{"compound": "SnNi2Sr2Si3", "space_group": "Cm", "method": "MACE-MPA-0 (machine-learned potential)", "average volume per atom [Å³ per atom]": 20.1}
{"compound": "InTi2N", "space_group": "R3m", "system": "(11-20)-plane biaxial strain: -1.5%", "method": "HLE17", "near-Fermi-level density of states (DOS, window half-width ≈ 0.2 eV) [states/eV per atom]": 0.662, "⟨v_F⟩ [10⁵ m/s]": 2.259}
{"compound": "Sb2Ga2SSe5", "space_group": "P-3m1", "system": "uniaxially strained by -0.5% along [11-20]", "method": "r2SCAN+D3(BJ)", "average strain perpendicular to the loading direction [%]": 0.131}
{"compound": "MnNa2SiSe4", "space_group": "P-4", "system": "(100)-plane biaxial strain: +1%", "method": "DFT-PBEsol", "average volume per atom [Å³ per atom]": 25.7}